{"compound": "reaction Ru(C6H6)(chd)* → Ru(C6H6)* + chd* on Ru(0001) precovered with 7.5 H per nm²", "system": "1.59 nm² cell, chd: 1,3-cyclohexadiene", "method": "rev-vdW-DF2", "remark": "this method missed its lab check on clean surfaces' barriers; the clean surface's value is doubtful; only an estimate, as no saddle converged; it binds differently on the clean surface", "energy of the transition state less that on the clean surface, both relative to the gas [eV]": 2.11}
{"compound": "chlorine adsorption system on bcc molybdenum (111) with one adsorbed atom per cell", "system": "surface area per cell: 155 Å²", "method": "PBEsol + Boltzmann transport", "remark": "the same calculation in r2SCAN missed its lab check", "diffuseness 1 - p of electron scattering (share of drift momentum lost, 0 if specular)": 0.963, "added resistivity times thickness per surface of a thick film [μΩ cm nm]": 10.84, "diffuse-scattering cross-section per defect [Å²]": 1.2, "rise in resistivity times thickness over the clean surface's, scaled to one defect per nm² [μΩ cm nm]": 0.14}
{"compound": "gas-phase dissociation Ta(NtBu)H2 → Ta(NtBu)H + H", "method": "CCSD(T)//ωB97X-D3(BJ)", "remark": "not checked against measurements; a ground state's spin is unsure; lacks the spin-orbit correction", "bond dissociation energy at 0 K [eV]": 3.31}
{"compound": "Sn-doped t-ZrO2 (P42/nmc, 25% Sn on cation sites)", "system": "σ = 0, single SQS configuration, Zr24Sn8O64", "method": "DFT-LDA", "remark": "not checked against measurements; the tetragonal cell is distorted, and is tetragonal only on average", "shortest edge of the pseudocubic cell [Å]": 5.038, "middle edge of the pseudocubic cell [Å]": 5.046, "longest edge of the pseudocubic cell [Å]": 5.194}
{"compound": "strained Si(001)-2x1:H (−3.0% in-plane, negative for compression)", "system": "reaction Si3H8(g) + H* → SiH3* + Si2H6(g) (exchange with a surface group; the molecule's Si atom gives one of its own H atoms to the leaving group, and takes the surface's) at a surface Si atom, slab model with a 2.22 nm² lateral cell", "method": "ωB97M-V//r2SCAN+rVV10 with a CCSD(T) cluster correction", "remark": "not checked against measurements", "adsorption energy before reaction (negative if bound) [eV]": -0.53, "reaction energy (from the separated reactants to the separated products) [eV]": -0.28, "reaction energy (from the separated reactants to the adsorbed products, before desorption) [eV]": -0.67, "desorption energy of the gaseous product [eV]": 0.39}
{"compound": "Ce-doped t-HfO2 (P42/nmc, 6.25% Ce on cation sites)", "system": "lattice-matched to the polar phase's (111) plane under +3% biaxial strain, own minimum-energy orientation, cation disorder from a single Hf30Ce2O64 SQS", "method": "GGA-PBEsol", "remark": "not checked against measurements; the tetragonal cell is distorted, and is tetragonal only on average", "mean optical permittivity": 5.30}
{"compound": "(101) face of alpha-cristobalite SiO2 carrying 4.9 hydroxyls per square nanometre as single silanols", "system": "O atom (in BCl3HHfO2; bonded to B and Hf; accepting an H bond from O) of the adsorbed product of the step B-O-H* + HfCl4 → B-O-HfCl3* + HCl (earlier: BCl3 binds at O-H and loses Cl as HCl, then H2O replaces the grafted group's Cl with OH, releasing HCl (twice)), surface coverage 0.61 nm⁻²", "method": "HSE06 ΔSCF on r2SCAN+rVV10 geometries", "remark": "its lab check passed, but had no case like this; the product may have lower forms", "core-level O 1s binding energy (from the vacuum level of the adsorbate-free surface, calibrated to one measured line) [eV]": 537.20, "core-level O 1s binding-energy shift (relative to the substrate's own line) [eV]": -0.75}
{"compound": "YZnSn2", "space_group": "P4/nmm, tetragonal", "system": "r2SCAN-relaxed structure", "method": "r2SCAN + SOC + Boltzmann transport with a constant mean free path", "remark": "the same calculation in r2SCAN missed its lab check", "apparent carrier density from the size of the mean Hall coefficient at 295 K [×10²² cm⁻³]": 2.02, "Hall mobility at 295 K per nm of mean free path [cm²/(V s)]": 1.88}
{"compound": "B1-phase ZnO with Na occupying 4.17% and Sc occupying 4.17% of cation sites", "system": "σ = 0, single SQS configuration, Zn44Na2Sc2O48", "method": "HSE06 on r2SCAN+rVV10 geometries", "remark": "not checked against measurements", "highest filled level relative to the wurtzite phase's (aligned at the anions) [eV]": 0.03, "lowest empty level relative to the wurtzite phase's (aligned at the anions) [eV]": 0.29}
{"compound": "gas-phase reaction RuCp(allyl)(CO) → RuCp(allyl) + CO", "method": "a collision-limit estimate on ωB97M(2)//PBE0-D3(BJ)", "remark": "not checked against measurements", "log10 of an upper bound on the high-pressure rate constant in s⁻¹ (200 °C)": -5.2, "log10 of an upper bound on the high-pressure rate constant in s⁻¹ (300 °C)": -1.1, "log10 of an upper bound on the high-pressure rate constant in s⁻¹ (400 °C)": 1.8}
{"compound": "HfZrO4", "space_group": "Pc", "system": "N on O's site, polar orthorhombic phase, Hf and Zr in alternate (001) planes, charge 0, spin 1/2, on the O site with 2 Hf and 1 Zr at a mean 2.11 Å, about C1 symmetry, nucleus: Hf with 6 O at 2.04 to 2.24 Å and 1 N at 2.18 Å, 2.18 Å from the atom with the most spin", "method": "r2SCAN on HSE06 geometries", "remark": "this charge is never the stable one; the isotropic part lacks core polarization", "isotropic ¹⁷⁷Hf hyperfine coupling a [MHz]": -20.4, "axial ¹⁷⁷Hf hyperfine coupling b (A∥ = a + 2b) [MHz]": -0.72}
{"compound": "[Cu(C2H7NO)(H2O)4]²⁺ complex in water", "system": "octahedral, doublet, ligand bound by 1 alcohol OH and 1 amine N, protonated at coordinated alcohol O; ligand, in any protonation state: ethanolamine", "method": "B3LYP-D4/C-PCM with no outer waters", "bond length from Cu to the ligand's amine N [Å]": 1.991, "bond length from Cu to the ligand's alcohol OH [Å]": 2.099, "shortest bond length from Cu to water [Å]": 2.018, "longest bond length from Cu to water [Å]": 2.322}